| Formula | Symmetry | Case | Functional | Remark | Result |
|---|---|---|---|---|---|
| AuCuSn2 | P-6m2 | - | PBEsol | - | density of states within about 0.2 eV of the Fermi level 0.340 states/eV per atom; shear modulus (Hill average) 30.26 GPa; Young's modulus (Hill average) 81.82 GPa; elastic constant C11 121.5 GPa; elastic constant C12 88.54 GPa; elastic constant C13 60.13 GPa |
| CuSn₄(110) slab | Ccce | t_film = 8.3 Å | PBEsol | doubtful | density of states within about 0.2 eV of the Fermi level 0.402 states/eV per atom |